HSE06 gives Si on B's site next to a vacancy of N in BN (space group F-43m) (charge -1, spin 1/2, about C1 symmetry, nucleus: B with 4 N at 1.54 to 1.57 Å, 2.48 Å from the atom with the most spin) (remark: in a test radical the isotropic part was over 25% off the all-electron value) a principal ¹¹B hyperfine value (smallest in size) of 10.3 MHz, a principal ¹¹B hyperfine value (middle in size) of 10.7 MHz, a principal ¹¹B hyperfine value (largest in size) of 15.9 MHz and a core-polarization part of the isotropic ¹¹B hyperfine coupling of -1.39 MHz.